Simulation summary

1. bare Co(0001), recoil ejection of Co from the surface, kick 50° from the outward normal at a random open azimuth to the Co atom, which has 9 Co-Co bonds to the surface and is outermost, 0.63 nm² cell at 0 K, one trajectory after a recoil of 8.514 eV: r2SCAN molecular dynamics upward displacement of the Co atom at 15.34 fs 0.51 Å, upward displacement of the Co atom at 31.28 fs 1.06 Å, upward displacement of the Co atom at 43.98 fs 1.53 Å, upward displacement of the Co atom at 57.28 fs 2.01 Å, upward displacement of the Co atom at 74.25 fs 2.54 Å, upward displacement of the Co atom at 93.28 fs 3.03 Å